Computed values

MgBeZnSe3 in P3m1, applied [1-100]–[0001] shear of +3.6%; r2SCAN; average nearest-neighbor distance ⟨dNN⟩ 2.363 Å; shortest Mg–X distance (X in the first shell) 2.496 Å; longest Mg bond length in the first coordination shell 2.563 Å
Cu2HgGeS2Te2 in Fmm2, biaxial ε∥ = -1.6%, (010) plane; PET-OMat-S (machine-learned potential); strain energy per atom 4.054 meV atom⁻¹; ⟨σ∥⟩ (tension positive) -1.624 GPa
Ca2ScTaO6 in P4/mmm; HSE06; calculated min. direct gap 4.542 eV
AgAu in Pmma; r2SCAN (remark: without LO-TO splitting); highest optical phonon frequency at Γ 154 cm-1